Calculated properties

[HSE06] La3NiAlS7 (P63): theoretical band gap E_g = 3.0 eV